Computed values

| crystal | space group | system | measured | functional | calculated band gap [eV] |
|---|---|---|---|---|---|
| Rb3RhH6 | Fm-3m | -2.4% uniaxial strain along [110] | - | HSE | 4.6 |
| barium calcium telluride (Ba4CaTe5) | #139 | - | - | RS-DDH | 2.6 |
| B3N2P | #119 | under uniaxial strain of -1.6% in the [110] direction | - | HSE | 1.9 |
| ScMnAsO | P4/nmm | - | - | r2SCAN+rVV10 | 0.0 |
| C2BiO3 | C2/m | -2.4% biaxial strain in the (100) plane, other dimensions held | - | HSE06+D3 | 3.3 |
| intermetallic V2MoRh | #225 | - | - | HSE | 0.0 |
| intermetallic InSn | #11 | - | InSn (phase not stated): band gap = 0 eV (a metal, no gap) | r²SCAN | 0.0 |
| intermetallic ScPtPdZn | #119 | - | - | SCAN+rVV10 | 0.0 |
| Zr2Ti2Se7S | #8 | - | - | HSEsol | 0.4 |
| ZnHgSi2O6 | R3 | - | - | HSE | 3.7 |
| In2OTe2 | #109 | - | - | HSE | 1.2 |
| MgCdGe2As4 | #82 | at 3 GPa | - | WC | 0.5 |